DFT results

amorphous phase of In-Ga-Zn-O with 2:2:1 cation stoichiometry, O atom (bonded to 2 In, 1 Ga and 1 Zn at 1.88 to 2.36 Å), quenched, defect-free, sample ID 2
functional: r²SCAN with semicore states
remark: such values missed their lab check; a learned potential made the glass
quadrupole coupling C_Q of ¹⁷O: -2.53 MHz

amorphous phase of In-Ga-Zn-O with 10:1:1 cation stoichiometry, O atom (bonded to 3 In and 1 Ga; 2.96 Å from the defect) at interstitial H (charge -1; as a hydroxyl; nearest metals In at 2.6 Å, Ga at 2.6 Å, Ga at 2.8 Å, In at 2.8 Å and In at 3.1 Å)
functional: HSE06 on r²SCAN geometries
remark: such values missed their lab check; a learned potential made the glass; it may ionize in a larger cell; metals trap two of the electrons, and in HSE06 such forms are almost never as stable as charge +1; includes a lasting rearrangement of the glass; the sign means little, as η is near 1
quadrupole coupling C_Q of ¹⁷O: 1.66 MHz

amorphous phase of In-Ga-Zn-O with 5:1:3 cation stoichiometry, O atom (bonded to 2 In and 2 Zn at 1.98 to 2.38 Å), quenched, defect-free, sample ID 1
functional: r²SCAN with semicore states
remark: such values missed their lab check; a learned potential made the glass
quadrupole coupling C_Q of ¹⁷O: 5.40 MHz

amorphous oxide of In and Zn in the atomic ratio 1:1, O atom (bonded to 4 In at 2.16 to 2.22 Å), quenched, defect-free, sample ID 1
functional: r²SCAN with semicore states
remark: such values missed their lab check; a learned potential made the glass
quadrupole coupling C_Q of ¹⁷O: -0.86 MHz

amorphous oxide of In and Ga in the atomic ratio 1:1, O atom (bonded to 2 In and 1 Ga; to 2 In and 2 Ga without the defect; 2.44 Å from the defect) at interstitial H (charge -1; as H on metal; nearest metals Ga at 1.5 Å, In at 1.9 Å, In at 3.1 Å, Ga at 3.2 Å and Ga at 3.2 Å)
functional: r2SCAN
remark: such values missed their lab check; a learned potential made the glass; usually not the lowest form at this charge
quadrupole coupling C_Q of ¹⁷O: 5.35 MHz
field-gradient asymmetry η: 0.74

am-In2O3, O atom (bonded to 4 In; 3.23 Å from the defect) at an O vacancy (charge 0; the missing O was bonded to 3 In; nearest metals In at 1.5 Å, In at 2.0 Å, In at 2.3 Å, In at 3.4 Å and In at 3.6 Å)
functional: LAK on r²SCAN geometries
remark: such values missed their lab check; a learned potential made the glass; it may ionize in a larger cell
quadrupole coupling C_Q of ¹⁷O: -2.97 MHz

amorphous phase of In-Ga-Zn-O with 3:1:2 cation stoichiometry, O atom (bonded to 2 In, 1 Ga and 1 Zn; 3.35 Å from the defect) at interstitial H (charge +1; as a hydroxyl; nearest metals Zn at 2.3 Å, Zn at 2.5 Å, Zn at 2.5 Å, In at 2.6 Å and In at 2.7 Å)
functional: LAK on r²SCAN geometries
remark: such values missed their lab check; a learned potential made the glass
quadrupole coupling C_Q of ¹⁷O: 2.19 MHz

amorphous oxide of In and Zn in the atomic ratio 1:3, O atom (bonded to 4 Zn at 1.98 to 2.09 Å), quenched, defect-free, sample ID 1
functional: r2SCAN
remark: such values missed their lab check; a learned potential made the glass; the sign means little, as η is near 1
quadrupole coupling C_Q of ¹⁷O: -1.65 MHz
field-gradient asymmetry η: 0.94

amorphous phase of In-Ga-Zn-O with 1:1:2 cation stoichiometry, O atom (bonded to 2 In and 2 Zn; 3.83 Å from the defect) at an O vacancy (charge 0; the missing O was bonded to 1 In, 1 Ga and 2 Zn; nearest metals Zn at 1.6 Å, In at 1.9 Å, Zn at 2.3 Å, Ga at 2.5 Å and Zn at 3.2 Å)
functional: HSE06 on r²SCAN geometries
remark: such values missed their lab check; a learned potential made the glass; it may ionize in a larger cell; includes a lasting rearrangement of the glass
quadrupole coupling C_Q of ¹⁷O: -2.24 MHz

amorphous phase of In-Ga-Zn-O with 1:3:6 cation stoichiometry, O atom (bonded to 2 Ga and 1 Zn; 3.93 Å from the defect) at an O vacancy holding one H (charge +1; as H on metal; the missing O was bonded to 2 Ga and 1 Zn; nearest metals Ga at 1.8 Å, Zn at 2.3 Å, Ga at 2.3 Å, Zn at 3.1 Å and Ga at 3.1 Å)
functional: HSE06 on r²SCAN geometries
remark: such values missed their lab check; a learned potential made the glass
quadrupole coupling C_Q of ¹⁷O: 5.96 MHz

amorphous phase of In-Ga-Zn-O with 4:2:3 cation stoichiometry, O atom (bonded to 2 In, 1 Ga and 1 Zn; 3.36 Å from the defect) at interstitial H (charge +1; as a hydroxyl; nearest metals Zn at 2.5 Å, Zn at 2.7 Å, Zn at 2.8 Å, In at 2.9 Å and Ga at 3.6 Å)
functional: r2SCAN
remark: such values missed their lab check; a learned potential made the glass
quadrupole coupling C_Q of ¹⁷O: 1.47 MHz
field-gradient asymmetry η: 0.84

amorphous oxide of Ga and Zn in the atomic ratio 1:2, O atom (bonded to 1 Ga and 2 Zn; 1.97 Å from the defect) at interstitial H (charge +1; as a hydroxyl; nearest metals Zn at 2.3 Å, Zn at 2.4 Å, Ga at 2.5 Å, Zn at 2.5 Å and Zn at 2.6 Å)
functional: r2SCAN
remark: such values missed their lab check; a learned potential made the glass
quadrupole coupling C_Q of ¹⁷O: 4.82 MHz
field-gradient asymmetry η: 0.85

amorphous phase of In-Ga-Zn-O with 1:4:1 cation stoichiometry, O atom (bonded to 1 In and 2 Ga; 3.22 Å from the defect) at interstitial H (charge -1; as H on metal; nearest metals Ga at 1.6 Å, Ga at 2.9 Å, Ga at 3.1 Å, In at 3.2 Å and In at 3.2 Å)
functional: LAK on r²SCAN geometries
remark: such values missed their lab check; a learned potential made the glass; usually not the lowest form at this charge; includes a lasting rearrangement of the glass
quadrupole coupling C_Q of ¹⁷O: 5.28 MHz

a-InGaZnO4 (low density, 4.75 g/cc), O atom (of a hydroxyl; neighbours Zn at 2.08 Å (which has 4 O), In at 2.20 Å (5 O), In at 2.21 Å (6 O); H at 0.975 Å; 0.98 Å from the defect) at interstitial H (charge -1; as a hydroxyl; nearest metals In at 2.5 Å, Zn at 2.5 Å, In at 2.8 Å, Ga at 2.9 Å and In at 3.0 Å)
functional: LAK on r²SCAN geometries
remark: such values missed their lab check; a learned potential made the glass; metals trap two of the electrons, and in HSE06 such forms are almost never as stable as charge +1
quadrupole coupling C_Q of ¹⁷O: -6.60 MHz
field-gradient asymmetry η: 0.32

amorphous In-Ga-Zn oxide (In:Ga:Zn = 5:1:6), O atom (bonded to 2 In and 2 Zn at 1.98 to 2.27 Å), defect-free, quenched sample 3
functional: HSE06 on r²SCAN geometries
remark: such values missed their lab check; a learned potential made the glass; the sign means little, as η is near 1
quadrupole coupling C_Q of ¹⁷O: 2.79 MHz

amorphous oxide of In and Zn in the atomic ratio 1:5, O atom (bonded to 1 In and 3 Zn at 1.94 to 2.20 Å), quenched, defect-free, sample ID 1
functional: LAK on r²SCAN geometries
remark: such values missed their lab check; a learned potential made the glass
quadrupole coupling C_Q of ¹⁷O: -2.49 MHz

amorphous phase of In-Ga-Zn-O with 1:2:1 cation stoichiometry, O atom (bonded to 2 Ga and 1 Zn at 1.81 to 1.98 Å), quenched, defect-free, sample ID 4
functional: r²SCAN with semicore states
remark: such values missed their lab check; a learned potential made the glass
quadrupole coupling C_Q of ¹⁷O: 5.16 MHz

amorphous oxide of In and Ga in the atomic ratio 1:2, O atom (bonded to 2 In and 2 Ga; 3.38 Å from the defect) at an O vacancy (charge 0; the missing O was bonded to 1 In and 3 Ga; nearest metals In at 1.8 Å, Ga at 1.9 Å, Ga at 2.3 Å, Ga at 2.3 Å and Ga at 3.2 Å)
functional: LAK on r²SCAN geometries
remark: such values missed their lab check; a learned potential made the glass
quadrupole coupling C_Q of ¹⁷O: 3.63 MHz

amorphous phase of In-Ga-Zn-O with 2:1:3 cation stoichiometry, O atom (bonded to 2 In and 2 Zn; to 2 In and 1 Zn without the defect; 3.80 Å from the defect) at an O vacancy (charge 0; the missing O was bonded to 2 In and 2 Zn; nearest metals Zn at 1.6 Å, In at 1.7 Å, In at 2.4 Å, Zn at 2.4 Å and Zn at 3.7 Å)
functional: HSE06 on r²SCAN geometries
remark: such values missed their lab check; a learned potential made the glass; the sign means little, as η is near 1
quadrupole coupling C_Q of ¹⁷O: 3.54 MHz

amorphous phase of In-Ga-Zn-O with 2:1:1 cation stoichiometry, O atom (bonded to 3 In; 3.83 Å from the defect) at interstitial H (charge -1; as a hydroxyl; nearest metals In at 2.5 Å, In at 2.7 Å, Zn at 2.7 Å, In at 2.8 Å and Ga at 3.0 Å)
functional: r2SCAN
remark: such values missed their lab check; a learned potential made the glass; metals trap two of the electrons, and in HSE06 such forms are almost never as stable as charge +1; includes a lasting rearrangement of the glass
quadrupole coupling C_Q of ¹⁷O: 4.88 MHz
field-gradient asymmetry η: 0.63

amorphous In-Ga oxide (In:Ga = 3:1), O atom (bonded to 3 In; 3.36 Å from the defect) at interstitial H (charge -1; as H on metal; nearest metals In at 1.9 Å, In at 2.0 Å, In at 3.2 Å, In at 3.4 Å and In at 3.5 Å)
functional: r2SCAN
remark: such values missed their lab check; a learned potential made the glass; usually not the lowest form at this charge
quadrupole coupling C_Q of ¹⁷O: 5.09 MHz
field-gradient asymmetry η: 0.45

amorphous oxide of In and Zn in the atomic ratio 5:1, O atom (bonded to 4 In; 3.02 Å from the defect) at an O vacancy (charge +2; the missing O was bonded to 4 In and 1 Zn; nearest metals Zn at 2.2 Å, In at 2.5 Å, In at 2.6 Å, In at 2.7 Å and In at 2.8 Å)
functional: LAK on r²SCAN geometries
remark: such values missed their lab check; a learned potential made the glass
quadrupole coupling C_Q of ¹⁷O: -1.91 MHz

amorphous phase of In-Ga-Zn-O with 2:1:2 cation stoichiometry, O atom (bonded to 2 In, 1 Ga and 1 Zn at 1.88 to 2.23 Å), quenched, defect-free, sample ID 1
functional: r2SCAN
remark: such values missed their lab check; a learned potential made the glass; the sign means little, as η is near 1
quadrupole coupling C_Q of ¹⁷O: 2.96 MHz
field-gradient asymmetry η: 0.99

amorphous In-Ga-Zn oxide (In:Ga:Zn = 4:1:1), O atom (bonded to 3 In and 1 Ga; 3.07 Å from the defect) at an O vacancy (charge +2; the missing O was bonded to 2 In, 1 Ga and 1 Zn; nearest metals Ga at 2.3 Å, In at 2.3 Å, In at 2.5 Å, Zn at 2.7 Å and In at 3.6 Å)
functional: LAK on r²SCAN geometries
remark: such values missed their lab check; a learned potential made the glass; includes a lasting rearrangement of the glass
quadrupole coupling C_Q of ¹⁷O: 3.87 MHz

amorphous phase of In-Ga-Zn-O with 3:1:1 cation stoichiometry, O atom (bonded to 1 In and 3 Zn; 3.16 Å from the defect) at interstitial H (charge -1; as a hydroxyl; nearest metals In at 2.5 Å, Zn at 2.7 Å, In at 2.7 Å, In at 2.8 Å and In at 3.1 Å)
functional: HSE06 on r²SCAN geometries
remark: such values missed their lab check; a learned potential made the glass; it may ionize in a larger cell; metals trap two of the electrons, and in HSE06 such forms are almost never as stable as charge +1; includes a lasting rearrangement of the glass
quadrupole coupling C_Q of ¹⁷O: -3.45 MHz

amorphous In-Ga-Zn oxide (In:Ga:Zn = 1:1:4), O atom (of a hydroxyl; neighbours Zn at 2.06 Å (which has 5 O), In at 2.12 Å (6 O); H at 0.971 Å; 0.97 Å from the defect) at interstitial H (charge -1; as a hydroxyl; nearest metals In at 2.4 Å, Zn at 2.5 Å, In at 2.6 Å, Zn at 2.6 Å and Ga at 3.5 Å)
functional: HSE06 on r²SCAN geometries
remark: such values missed their lab check; a learned potential made the glass; it may ionize in a larger cell; metals trap two of the electrons, and in HSE06 such forms are almost never as stable as charge +1
quadrupole coupling C_Q of ¹⁷O: -6.16 MHz
field-gradient asymmetry η: 0.65

amorphous oxide of In and Zn in the atomic ratio 1:2, O atom (bonded to 1 In and 3 Zn; 3.88 Å from the defect) at an O vacancy (charge +2; the missing O was bonded to 3 In and 2 Zn; nearest metals Zn at 2.2 Å, In at 2.4 Å, In at 2.4 Å, Zn at 2.4 Å and In at 2.6 Å)
functional: HSE06 on r²SCAN geometries
remark: such values missed their lab check; a learned potential made the glass
quadrupole coupling C_Q of ¹⁷O: -3.24 MHz

amorphous In-Ga-Zn oxide (In:Ga:Zn = 3:2:1), O atom (of a hydroxyl; neighbours Zn at 2.10 Å (which has 5 O), In at 2.30 Å (5 O), In at 2.47 Å (6 O), In at 2.58 Å (6 O); H at 0.975 Å; 0.97 Å from the defect) at interstitial H (charge -1; as a hydroxyl; nearest metals Zn at 2.3 Å, Ga at 2.5 Å, In at 2.7 Å, In at 2.7 Å and In at 2.7 Å)
functional: LAK on r²SCAN geometries
remark: such values missed their lab check; a learned potential made the glass; it may ionize in a larger cell; metals trap two of the electrons, and in HSE06 such forms are almost never as stable as charge +1; includes a lasting rearrangement of the glass
quadrupole coupling C_Q of ¹⁷O: -6.37 MHz
field-gradient asymmetry η: 0.22

amorphous oxide of Ga and Zn in the atomic ratio 1:1, O atom (neighbours Ga at 1.86 Å (which has 4 O), Ga at 1.89 Å (4 O), Zn at 1.96 Å (4 O); 3.16 Å from the defect) at an O vacancy (charge +2; the missing O was bonded to 2 Ga and 1 Zn; nearest metals Zn at 2.7 Å, Ga at 2.7 Å, Ga at 3.1 Å, Zn at 3.7 Å and Ga at 3.8 Å)
functional: HSE06 on r²SCAN geometries
remark: such values missed their lab check; a learned potential made the glass; the sign means little, as η is near 1
quadrupole coupling C_Q of ¹⁷O: 6.43 MHz
field-gradient asymmetry η: 0.92

amorphous phase of In-Ga-Zn-O with 2:3:1 cation stoichiometry, O atom (bonded to 1 In and 2 Ga; 2.79 Å from the defect) at an O vacancy holding one H (charge -1; as H on metal; the missing O was bonded to 1 In and 2 Ga; nearest metals Ga at 1.6 Å, Ga at 2.2 Å, In at 2.5 Å, Ga at 2.7 Å and Ga at 3.5 Å)
functional: HSE06 on r²SCAN geometries
remark: such values missed their lab check; a learned potential made the glass; it may ionize in a larger cell; metals trap two of the electrons, and in HSE06 such forms are almost never as stable as charge +1
quadrupole coupling C_Q of ¹⁷O: 3.70 MHz

amorphous oxide of In and Zn in the atomic ratio 2:1, O atom (bonded to 4 In at 2.16 to 2.32 Å), quenched, defect-free, sample ID 1
functional: r²SCAN with semicore states
remark: such values missed their lab check; a learned potential made the glass
quadrupole coupling C_Q of ¹⁷O: -1.95 MHz